Computed values

| formula | symmetry | case | method | remark | result |
|---|---|---|---|---|---|
| gas-phase reaction HfCpCl3 + C6H5OH → Hf(OC6H5)CpCl2 + HCl | - | second reactant: a molecular model of a phenolic hydroxyl; surface modeled: an oxidised carbon mask, or a resist | ωB97M-V//ωB97X-D3(BJ) | - | Eckart tunneling factor at the highest transition state (100 °C) 1; Eckart tunneling factor at the highest transition state (200 °C) 1; Eckart tunneling factor at the highest transition state (300 °C) 1; Eckart tunneling factor at the highest transition state (400 °C) 1 |
| β-Ga2O3 | C2/m | interstitial H next to interstitial O, in its lowest form at each charge | DD-r²SCAN | not checked against measurements | relaxation volume (charge +1, Fermi level at the valence band top) 10.5 Å³; relaxation volume (charge +1, Fermi level at the conduction band bottom) 17.7 Å³; slope of the formation energy with tensile biaxial strain in the (001) plane (charge +1, Fermi level at the valence band top) -187 meV/%; slope of the formation energy with tensile strain under uniaxial stress along [100] (charge +1, Fermi level at the valence band top) -19 meV/% |
| Mn–Fe pair (neutral atoms, isolated) | - | lowest electronic state located, positive if the negative end points away from Fe | scalar-relativistic r²SCAN | - | dipole moment (0.2 Å apart) 0.25 D; dipole moment (0.25 Å apart) 0.10 D; dipole moment (0.3 Å apart) 0.05 D; dipole moment (0.35 Å apart) -2.12 D; dipole moment (0.4 Å apart) -1.25 D; dipole moment (0.45 Å apart) -0.77 D |
| the reaction CCH2CH2C* + O* → CCH2CHC* + OH* on Ir(211) | - | - | RPBE//rev-vdW-DF2 | not checked against measurements | reaction energy (each species adsorbed separately) 0.24 eV |
| β-Si3N4 | P63/m | interstitial C, charge 0, spin 1, about Cs symmetry, nucleus: Si with 4 N at 1.72 to 1.74 Å, 3.3 Å from the atom with the most spin, mean of 2 alike | PBEsol on HSE06 geometries | the isotropic part lacks core polarization | isotropic ²⁹Si hyperfine coupling a -3.81 MHz; axial ²⁹Si hyperfine coupling b (A∥ = a + 2b) -0.48 MHz |
| amorphous HfO2 with 6.7 OH per nm² | - | reaction O-H* + Hf(MeCp)2Me(OMe) → O-Hf(MeCp)2(OMe)* + CH4 (Hf(MeCp)2Me(OMe) = methoxo(methyl)bis(methylcyclopentadienyl)hafnium) at a full inhibitor layer of butylphosphonic acid (bound by BuPO3H2 + OH* → PC4H10O3* + H2O; 3.3 per nm²), less one molecule per cell,, 1.19 nm² cell | optB88-vdW//r²SCAN+rVV10 | not checked against measurements; an unconfirmed saddle; one patch of a glass that a learned potential made | transition-state energy (relative to the separated reactants) -0.57 eV; activation barrier (from the adsorbed state) 0.83 eV; shift of the transition-state energy by the inhibitor (inhibited less uninhibited surface, each at its best site) 0.08 eV |
| *Ti(NH)Cl3 → *TiNCl3 + *H on the N/Ti-terminated TiN(100) facet | - | - | harmonic transition-state theory on RPBE//rev-vdW-DF2 | - | log10 of the forward rate constant in s⁻¹ (200 °C) -3.7; log10 of the forward rate constant in s⁻¹ (300 °C) -0.9; log10 of the forward rate constant in s⁻¹ (400 °C) 1.1; log10 of the backward rate constant in s⁻¹ (300 °C, per site at unit coverages) 6.8 |
| Si(001)-(2×1):H with a single C atom directly beneath the reaction site | - | reaction PH3(g) + H* → PH2* + H2(g) (exchange with a surface group; the two bonds swap partners) at a surface Si atom, 2.36 nm² simulation cell | transition-state theory on HSE06-D3(BJ)//r²SCAN+rVV10 | not checked against measurements | log10 of the rate of crossing the barrier in s⁻¹ (from the gas at 1 Torr, per free site, 400 °C) -10.0; log10 of the rate of crossing the barrier in s⁻¹ (from the gas at 1 Torr, per free site, 600 °C) -7.0; log10 of the rate of crossing the barrier in s⁻¹ (from the gas at 1 Torr, per free site, 800 °C) -5.1; log10 of the rate of crossing the barrier in s⁻¹ (from the gas at 1 Torr, per free site, 1000 °C) -3.7; log10 of the rate constant of crossing the barrier in s⁻¹ (from the adsorbed state, 400 °C) -2.6; log10 of the rate constant of crossing the barrier in s⁻¹ (from the adsorbed state, 600 °C) 0.6 |
| Ru–Sb pair (neutral atoms, isolated) | - | lowest-energy electronic solution found, vs. two non-interacting atoms | scalar-relativistic r²SCAN | not checked against measurements | interaction energy (1.4 Å apart) 44.99 eV; interaction energy (1.5 Å apart) 28.29 eV; interaction energy (1.6 Å apart) 17.27 eV; interaction energy (1.8 Å apart) 4.985 eV; interaction energy (2 Å apart) -0.102 eV; interaction energy (2.2 Å apart) -1.838 eV |
| diamond cubic silicon | - | interstitial zinc, M_tot = 0 μ_B at q = +2, M_tot = 1 μ_B at q = +1 | HISS | such values missed their lab check | relaxation energy (charge +2, from the geometry of charge +1) 0.01 eV; Huang Rhys factor (charge +2, from the geometry of charge +1) 0.32; effective phonon energy (charge +2, along the +2/+1 configuration coordinate) 35 meV; relaxation energy (charge +1, from the geometry of charge +2) 0.01 eV; Huang Rhys factor (charge +1, from the geometry of charge +2) 0.32; effective phonon energy (charge +1, along the +2/+1 configuration coordinate) 35 meV |
| Al (aluminum) | Fm-3m, #225 | interstitial oxygen paired with off-centre substitutional sulfur on the aluminum site, 108-site cell, pair separation 3.01 Å, 2 common host neighbours, O with 4 and S with 5 Al neighbours | PBEsol on rescaled r²SCAN geometries | not checked against measurements; takes r2SCAN's k-mesh correction, which is too large for this functional; may include binding to the vacancy beside S | binding energy (positive if they attract) 0.266 eV |
| Ge (germanium) | Fd-3m, #227 | Ge-site Cu impurity at the 90-degree Shockley partial dislocation, Burgers vector 1/6⟨112⟩, line along ⟨110⟩, glide plane (111), core structure: glide set, with the double-period reconstruction, one defect per 16.1 Å of line | HSE06 on r²SCAN geometries | not checked against measurements; an electronic state is unsure | most stable charge state (at the core, Fermi level at mid-gap) -1 e; most stable charge state (in the bulk, Fermi level at mid-gap) -2 e; transition level above the bulk valence band (+1/0, in the bulk) 0.02 eV; transition level above the bulk valence band (0/-1, in the bulk) 0.10 eV; transition level above the bulk valence band (-1/-2, in the bulk) 0.36 eV; transition level above the bulk valence band (-2/-3, in the bulk) 0.55 eV |